Computed values

formula & space group & functional & magnetic moment [Bohr magnetons per atom] \\
\hline
W9Ir9B2 & Imm2 & PBE & 0.0 \\
AgC4N3 & C2/c & r²SCAN+rVV10 & 0.0 \\